Simulation summary

Calculations on CoFe₂Pt (I4/mmm, tetragonal) (in the unit cell of Fe₂PtPd) with DFT-PBEsol yield a mean distance to the nearest neighbour of 2.648 Å and a mean distance from the Co site to its 12 nearest neighbours of 2.658 Å.
With DFT-PBE, we obtain for Ni₃Pd₂PtSi₃ (Amm2, orthorhombic) (+1.6% (010) biaxial strain, out-of-plane dimension fixed) a mean distance to the nearest neighbour of 2.389 Å, a shortest distance from Si to its first shell of neighbours of 2.339 Å and a longest distance from Si to its first shell of neighbours of 2.648 Å.
With DFT (LDA), we obtain for TiHf2NbO8 (Cmm2) (+3% shear strain between [001] and [100]) a mean distance to the nearest neighbour of 1.993 Å, a shortest distance from Nb to its first shell of neighbours of 1.970 Å and a longest distance from Nb to its first shell of neighbours of 2.026 Å.
With DFT-PBE, we obtain for NiWO4 (P2/c) (+2.4% uniaxial strain along [100], other dimensions held) a mean distance to the nearest neighbour of 1.904 Å, a shortest distance from Ni to its first shell of neighbours of 2.067 Å and a longest distance from Ni to its first shell of neighbours of 2.100 Å.